Computed values

* CuCo₂(PO₄)₂ in P1̄: r2SCAN+U electron effective mass 12.00 m₀
* Mn₂Rh₃Si in Cmmm: r2SCAN total magnetic moment per atom 1.55 μB/atom
* CaLaGaGe in Amm2: r2SCAN average QTAIM atomic volume of Ca 15.6 Å3, average QTAIM atomic volume of La 26.3 Å3, average QTAIM atomic volume of Ga 31.7 Å3, average QTAIM atomic volume of Ge 32.4 Å3
* PtSnS in P2₁3: r2SCAN E(VB) − E(VB−1) 0.20 eV
* LaPd₂SnSb in P4/nmm: r2SCAN L* value 74, color coordinate a* 1, CIELAB b* 7, CIELAB chroma 7
* Mg₂In₂Te₅ in P3̄m1: r2SCAN+rVV10 n(In 5s) per atom summed over filled states 1.1, DOS-weighted average of E − E_VBM over occupied In 5s states -6.25 eV, n(In 5p) per atom summed over filled states 1.7, n(Te 5s) per atom summed over filled states 1.8, DOS-weighted average of E − E_VBM over occupied Te 5s states -10.75 eV, n(Te 5p) per atom summed over filled states 4.7
* AgAsTeO₆ in P3̄1c: r2SCAN elastic stiffness C11 256 GPa, elastic stiffness C12 127 GPa, elastic stiffness C13 45.2 GPa, elastic stiffness C33 74.5 GPa, elastic stiffness C44 12.8 GPa, elastic stiffness C15 3.1 GPa
* Ba3Pd6In5 in Immm: r2SCAN n(In 5p) per atom summed over filled states 2.2, occupied In 5p band center relative to the Fermi level -2.38 eV
* Ho₃CuGeS₇ in P6₃: r2SCAN size of the Ge NMR quadrupolar coupling CQ 8.11 MHz, maximum germanium nuclear quadrupole resonance (NQR) frequency 1.35 MHz
* K₂GeSe₃ in C2/m: HSE06 theoretical bandgap energy 2.25 eV
* Y3Mg2RhPt2Zn in Amm2: r2SCAN N(EF) 0.53 per eV per atom
* Na₃LaY₂Se₆ in C2/m: r2SCAN+rVV10 convex hull distance ΔE_hull 6 meV per atom, cohesive energy per atom 4.71 eV atom⁻¹, density ρ 4.55 g cm⁻³
* wurtz-kesterite CZSiS: r2SCAN+SOC SOC-induced valence-band spin splitting 0.00 meV, α (VB spin splitting) 0.05 eV Å, conduction band spin-splitting energy 0.00 meV
* Ba₂FeReO₆ in I4/mmm: r2SCAN+U ε″ (interband, 3 eV) 1.1, ε″ (interband, 5 eV) 2.4
* Cu₅FeO₈ in F4̄3m: r2SCAN+U mean Bader charge on copper atoms 1.31 e, mean Bader charge on iron atoms 1.85 e, mean Bader charge on oxygen atoms -1.05 e
* LaY₄Ag₅ in P4/mmm: r2SCAN average QTAIM atomic volume of La 25.1 Å3, average QTAIM atomic volume of Y 17.2 Å3, average QTAIM atomic volume of Ag 30.3 Å3
* Sc₃P₂S in P3̄m1: r2SCAN ωp 4.11 eV, Fermi-surface rms average of vF 7.04 ×10⁵ m/s, product of electrical resistivity ρ and carrier mean free path λ 21.1 ×10⁻¹⁶ Ω m², minimum plasma energy ħω_p 3.33 eV, largest intraband plasma frequency 4.45 eV, figure of merit ρλ along the optimal transport axis 18.1 ×10⁻¹⁶ Ω m²
* Cu2Au5Ga in I4/mmm: r2SCAN mean interband ε″ (800–2500 nm) 40
* Sc₃O₃(AsO₄) in R3m: r2SCAN shifted to the HSE06 gap energy at which direct absorption first reaches 1 per micrometre 6.45 eV, theoretical optical absorption onset relative to Eg 0.20 eV, energy at which direct absorption first reaches 10 per micrometre 6.83 eV, absorption coefficient at 589 nm from direct transitions 0.00 per μm, ideal solar cell efficiency η (thickness L = 0.5 μm, direct absorption) 0.0 %
* AlVO₃ in Pnma: r2SCAN+U shifted to the HSE06 gap index of refraction along a at a wavelength of 589 nm 2.16, refractive index n along [010] at λ = 589 nm 2.24, c-axis refractive index at 589 nm 2.10
* BaCuCr₂O₈ in P1̄: r2SCAN electron effective mass 11.00 m₀
* NaAcTi₂O₆ in Imm2: r2SCAN hole mass parallel to the c-axis 2.1 m₀, mh* along a 2.1 m₀, hole effective mass along the b axis 2.9 m₀
* Ca₃CdBr₈ in R3̄m: r2SCAN+rVV10 Vzz(Cd) 2.69 ×10²¹ V/m², (Vxx − Vyy)/Vzz at the Cd site 0.00
* K6H4S in Cmcm: r2SCAN+rVV10 K–H nearest-neighbor distance 2.68 Å, K–S nearest-neighbor distance 3.02 Å